Calculated properties

sinoite (Si2N2O), phosphorus-hydrogen pair (P_Si–H_i), charge -1, spin 1/2, about C1 symmetry, nucleus: P with 1 O at 1.63 Å and 1 N at 1.76 Å, part of the defect and with the most spin by DD-PBE0 on HSE06 geometries (remark: this charge is never the stable one; the isotropic part lacks core polarization) → isotropic ³¹P hyperfine coupling a 268 MHz, axial ³¹P hyperfine coupling b (A∥ = a + 2b) 313 MHz
a-InGaZnO (In:Ga:Zn = 2:2:1), Zn atom (neighbours O at 1.95, 1.98, 2.02 and 2.10 Å; nearest metal Ga at 2.97 Å; 3.84 Å from the defect) at interstitial H (charge +1; as a hydroxyl; nearest metals Ga at 2.4 Å, In at 2.5 Å, Ga at 2.5 Å, Zn at 2.6 Å and Ga at 2.9 Å) by LAK on r2SCAN geometries (remark: such values missed their lab check; a learned potential made the glass) → quadrupole coupling C_Q of ⁶⁷Zn 27.3 MHz, field-gradient asymmetry η 0.69
bare tetragonal W2N(001), of the β-Mo2N type, reaction H2 → H* + H* (with one H going to the surface's N), 1.46 nm² surface unit cell by r2SCAN+rVV10 (remark: the slab has a lower form) → H-N distance at the transition state (a bond that the reaction forms) 1.24 Å, H-H distance at the transition state (a bond that the reaction breaks) 1.20 Å, lower bound on the transition state's imaginary frequency 1091 cm-1
loss of one H atom from adsorbed CH3CH(CH3)OH to the Ni(111) surface, leaving CH3C(CH3)OH* and H* by harmonic transition-state theory on rev-vdW-DF2 (remark: this method missed its lab check on barriers) → log10 of the forward rate constant in s⁻¹ (200 °C) 5.2, log10 of the forward rate constant in s⁻¹ (300 °C) 6.6, log10 of the forward rate constant in s⁻¹ (400 °C) 7.6, log10 of the backward rate constant in s⁻¹ (300 °C, per site at unit coverages) 7.5, log10 of the reaction probability per collision from the gas (300 °C) -4.0
W substitution for Ti at the (131) TB of C54 TiSi2, area per solute 0.73 nm², axis convention a < b < c by RPBE (remark: not checked against measurements) → segregation energy from a substitutional site in bulk TiSi2 (negative if bound) (most stable site) 0.08 eV
Ge (Fd-3m) with As on 3.12% of the Ge sites (1.4×10²¹ cm⁻³), periodic array of neutral dopants, at the undoped r2SCAN lattice, no spin-orbit coupling, conduction band edge taken at L by r2SCAN (remark: not checked against measurements) → shift of the valence band edge on doping (aligned at the host's cores) -0.116 eV, spectral weight kept by the valence band edge 98 %, share of the valence band edge on As 2.7 %, shift of the conduction band edge on doping (aligned at the host's cores) -0.143 eV, spectral weight kept by the conduction band edge 98 %, share of the conduction band edge on As 3.5 %
Al-doped rutile TiO2 with 2 Al replacing Ti and 1 O vacancy per 8 formula units, film orientation: (100), biaxial strain: -1%, space group: P1, configuration: lowest in energy found by LDA (remark: not checked against measurements) → calculated band gap 2.1 eV
aqueous [Mn(HO2)(OH)(H2O)4] complex, octahedral, sextet, ligand bound by 1 O, protonated at O; ligand, in any protonation state: peroxide by B3LYP-D4/C-PCM with no outer waters → highest harmonic wavenumber 3836 cm-1
HfSiO4 (I41/amd), interstitial H next to interstitial H, charge -1, spin 1/2, about C2 symmetry, nucleus: O with 1 Si at 1.70 Å and 2 Hf at 2.10 to 2.22 Å, 2.57 Å from the atom with the most spin, mean of 2 alike by HSE06 (remark: this charge is never the stable one) → net p spin on the atom (in its PAW sphere) 0.013 electrons
amorphous HfO2 with 6.7 OH/nm², reaction OH* + CF3COOH → O2CCF3* + H2O, supercell area 1.19 nm², p_gas = 10 Pa by transition-state theory on r2SCAN+rVV10 (remark: this method missed its lab check on sticking probabilities; an upper limit; no saddle was found; one patch of a glass that a learned potential made; with estimated vibrations) → log10 of the reaction probability per collision (250 °C) 0.0
protonolysis reaction MoOF4(g) + N2H4(g) → MoO(NH2NH)F3(g) + HF(g) by r2SCAN-D4//ωB97X-D3(BJ) (remark: the same calculation in ωB97M-V missed its lab check on activation energies; the saddle lies below the separated products) → activation enthalpy at 298 K (from separated reactants, singlet path) -19.4 kJ/mol
two-atom system of uncharged Ne and Te in free space, lowest state found, E(AB) − E(A) − E(B) by scalar-relativistic CCSD(T) (remark: not checked against measurements) → interaction energy (0.5 Å apart) 1015.1 eV, interaction energy (0.6 Å apart) 581.9 eV, interaction energy (0.7 Å apart) 358.4 eV, interaction energy (0.8 Å apart) 229.1 eV, interaction energy (0.9 Å apart) 143.9 eV, interaction energy (1 Å apart) 89.27 eV
two-atom system of uncharged C and Sr in free space, lowest unrestricted SCF solution located by scalar-relativistic Hartree-Fock (remark: unlike r2SCAN's) → net number of unpaired spins (0.4 Å apart) 2, net number of unpaired spins (0.45 Å apart) 2, net number of unpaired spins (1.8 Å apart) 4
gas-phase reaction Ti(SMe)4 → Ti(SMe)3 + SMe by a collision-limit estimate on ωB97M-V//PBE0-D3(BJ) (remark: not checked against measurements; unsure, as CCSD(T) disagrees) → log10 of an upper bound on the high-pressure rate constant in s⁻¹ (200 °C) -10.8, log10 of an upper bound on the high-pressure rate constant in s⁻¹ (300 °C) -5.6, log10 of an upper bound on the high-pressure rate constant in s⁻¹ (400 °C) -2.0
amorphous In-Zn oxide (In:Zn = 1:1), O atom (bonded to 1 In and 3 Zn; 3.24 Å from the defect) at interstitial H (charge -1; as a hydroxyl; nearest metals In at 2.7 Å, In at 2.7 Å, In at 2.9 Å, In at 3.1 Å and Zn at 3.1 Å) by r2SCAN (remark: such values missed their lab check; a learned potential made the glass; it may ionize in a larger cell; metals trap two of the electrons, and in HSE06 such forms are almost never as stable as charge +1; includes a lasting rearrangement of the glass) → quadrupole coupling C_Q of ¹⁷O 1.60 MHz, field-gradient asymmetry η 0.63
gaseous SiCl2(OH)2, name: dichlorodihydroxysilane by ωB97X-D3(BJ) → zero-point energy 0.882 eV, lowest harmonic wavenumber 105 cm-1, highest harmonic wavenumber 3937 cm-1
amorphous In-Ga-Zn oxide (In:Ga:Zn = 10:1:1), In atom (neighbours O at 2.12, 2.15, 2.21, 2.27, 2.29 and 2.38 Å; nearest metal In at 3.39 Å; 5.1 Å from the defect) at an O vacancy (charge +1; the missing O was bonded to 2 Ga and 1 Zn; nearest metals Ga at 1.8 Å, Ga at 1.9 Å, Zn at 2.1 Å, Ga at 3.2 Å and In at 3.5 Å) by r2SCAN (remark: not checked against measurements; a learned potential made the glass; it may ionize in a larger cell; this method's Ga and In couplings were 30 to 70% too small in two measured radicals; the isotropic part lacks core polarization; this form is never the stable one in HSE06) → isotropic ¹¹⁵In hyperfine coupling 123 MHz, principal ¹¹⁵In hyperfine value (smallest in size) 122 MHz, principal ¹¹⁵In hyperfine value (middle in size) 122 MHz, principal ¹¹⁵In hyperfine value (largest in size) 126 MHz
(2×1)-reconstructed Si(100) carrying one H on every dimer atom and 5.1 adsorbed HF/nm², surface unit cell of 1.18 nm² by r2SCAN+rVV10 (remark: a rebuilt layer, which a real surface needn't reach) → mean Bader charge before the modification (lifted surface Si bonded to 2 H of the added atoms) 0.68 e, mean length of the intact back bonds to Si before the modification (lifted surface Si bonded to 2 H of the added atoms) 2.408 Å, mean length of the intact back bonds to Si after the modification (lifted surface Si bonded to 2 H of the added atoms) 2.344 Å
the reaction Mo((CH3)3CNH)(NH3)* → Mo((CH3)3CNH2)(NH2)* on Mo/N-terminated β-Mo2N(001) by r2SCAN+rVV10//rev-vdW-DF2 (remark: the same calculation in rev-vdW-DF2 missed its lab check; the program warned about an electronic state; further bonds break past the saddle) → activation barrier from the adsorbed reactant 1.07 eV
hexagonal SrAu5 (P6/mmm, No. 191) by r2SCAN (remark: not checked against measurements) → share of the Fermi surface area (open sheets) 61 %, share of the Fermi surface area (closed hole pockets) 9 %, share of the Fermi surface area (closed electron pockets) 30 %
a-InGaZnO (In:Ga:Zn = 2:1:1), O atom (bonded to 4 In; 3.93 Å from the defect) at interstitial H (charge +1; as a hydroxyl; nearest metals In at 2.4 Å, In at 2.5 Å, Ga at 2.6 Å, In at 2.8 Å and In at 3.0 Å) by r2SCAN (remark: not checked against measurements; a learned potential made the glass; without the cell's charged background, about 0.2 eV higher per unit of positive charge; with the core hole its sign may differ) → initial-state O 1s binding-energy shift (relative to its element's mean in the defect-free film) 0.03 eV, initial-state O 1s binding-energy shift (relative to the same atom without the defect) 0.09 eV
gas-phase dissociation SiEtCl → SiEt + Cl by ωB97M-V//ωB97X-D3(BJ) (remark: not checked against measurements) → bond dissociation energy at 0 K 4.64 eV
bare Cu(111), tetrakis(tert-butoxo)hafnium adsorbed on a full inhibitor layer of butylphosphonic acid (bound by BuPO3H2 → PC4H10O3* + ½ H2; 5.4 per nm²), 1.48 nm² cell, gas at 10 Pa by transition-state theory on rev-vdW-DF2//r2SCAN+rVV10 (remark: not checked against measurements; with estimated vibrations) → log10 of the equilibrium fractional coverage by the intact molecule, ignoring reactions (250 °C) -12.9
o-HfO2 (Pca21) with 6.25 cation % Sr filled layer by layer into adjacent cation planes stacked along [001] and compensating vacancies at 3.12% of the O positions, zero stress, Hf30Sr2O62 supercell, single domain, axis 1 ∥ long axis, axis 3 ∥ P (fluorite reference) by HSE06 (remark: not checked against measurements) → elastic constant C11 354 GPa, elastic constant C22 370 GPa, elastic constant C33 385 GPa, elastic constant C23 122 GPa, elastic constant C13 107 GPa, elastic constant C12 134 GPa
β-Si3N4(0001) with 6.0 NH2 and 6.0 NH per nm², band of the scissor of CH2 bonded to C and Si (one mode per cell) at the reacting site after the step N-H* + Si(nPr)Cl3 → N-Si(nPr)Cl2* + HCl, 1.5 nm² cell by rev-vdW-DF2 (remark: not checked against measurements; the product may have lower forms) → infrared intensity (per cell, field normal to the surface) 0.7 km/mol
amorphous SiO2 with 4.1 OH/nm², reaction OH* + HexSH → C6H13S* + H2O (HexSH = hexanethiol), 1.45 nm² surface unit cell by HSE06-D3(BJ)//r2SCAN+rVV10 (remark: not checked against measurements; one patch of a glass that a learned potential made; the slab has a lower form) → reaction energy (from the separated reactants to the adsorbed products) -0.21 eV, reaction energy (from the separated reactants to the separated products) 0.15 eV, reaction energy (from the separated reactants to the separated products, with the surface annealed) 0.01 eV, desorption energy of the gaseous product 0.36 eV
aqueous [Mn(NH3)(OH)(H2O)4]⁺, octahedral, sextet by ωB97M-V/SMD//B3LYP-D4 with no outer waters → Wiberg bond order from Mn to ammonia 0.19, Wiberg bond order from Mn to hydroxide 0.32, lowest Wiberg bond order from Mn to water 0.11, highest Wiberg bond order from Mn to water 0.12
tetragonal YRh2Si2 (I4/mmm, No. 139) by PBEsol + Boltzmann transport (remark: the same calculation in r2SCAN missed its lab check) → phonon-limited resistivity at 295 K (along a) 23.3 μΩ cm, phonon-limited resistivity at 295 K (along c) 10.7 μΩ cm, phonon-limited resistivity at 295 K (averaged over directions) 16.7 μΩ cm
cubic RuAl (Pm-3m, No. 221), manganese substituting for ruthenium (Mn_Ru), rich limits from the elemental reference phases or the onset of spontaneous vacancy formation, neglecting secondary compound phases by RPBE on r2SCAN geometries (remark: not checked against measurements) → solution energy (Ru-rich, Mn from bulk Mn) 0.24 eV, solution energy (Al-rich, Mn from bulk Mn) -1.03 eV
wet-etch step in which HCl in water breaks the Sn-O bond of the SnO2 cluster model Sn(OH)3-OSn(OH)3, explicit solvation by 3 extra waters, 1 molar etchant in preassociated form, bond from metal to entering group formed first by PBE0-D3(BJ)/SMD//B3LYP-D4 (remark: this method missed its lab check; the change with temperature is unreliable; the metal has fewer neighbors than in many solids, so may react far more easily than its film; the metal may hold too few waters; ωB97M-V's barriers on metals are below measured ones; forms with a further bridge, which can be much lower, were left out) → log10 of the Eyring rate per bond in s⁻¹ (80 °C, 1 mol/L of preassociated etchant) 6.4
Ta(NH)Br2_ad + H_ad → Ta(NH)Br_ad + HBr_ad on TaN(10-11) (ε phase, N-terminated) by RPBE//rev-vdW-DF2 (remark: this method puts whole depositions too far uphill) → reaction energy (each species adsorbed separately) 2.37 eV
the reaction cyclo[C(CH2CH3)(O)CHCHCHCH]* → (EtCp)* + O* on Rh(211) by rev-vdW-DF2 (remark: this method missed its lab check) → activation barrier from the adsorbed reactant 0.44 eV